First-principles data

formula & case & theory & remark & energy change of reaction from isolated reactants to adsorbed products [eV] \\
\hline
amorphous HfO2 with 6.7×10¹⁴ OH/cm² & reaction O-H* + Hf(OtBu)4 → O-Hf(OtBu)3* + tBuOH (Hf(OtBu)4 = tetrakis(tert-butoxo)hafnium) at a full inhibitor layer of butylphosphonic acid (bound by BuPO3H2 + OH* → PC4H10O3* + H2O; 3.3 per nm²), less one molecule per cell,, 1.19 nm² cell & HSE06-D3(BJ)//r²SCAN+rVV10 & not checked against measurements; a surface atom is drawn up, over an unknown barrier; one patch of a glass that a learned potential made & -0.79 \\